First-principles data

r2SCAN+rVV10 gives the reaction Ge2H6(g) → Ge2H5* + H* (dissociative adsorption; Ge2H5 goes to the Sn atom and H to the Ge atom) at neighbouring atoms of two dimers in one row (bare Ge and bare Sn) on clean Ge(001)-2x1 (lateral cell area of 2.56 nm²) a TS distance between the Ge and Sn atoms that become bonded of 3.15 angstrom, a TS distance between the H and Ge atoms that become bonded of 1.80 angstrom, a transition-state interatomic distance of the Ge–H bond broken in the reaction of 1.78 angstrom and a lower bound on the imaginary frequency of the transition state of 190 cm-1.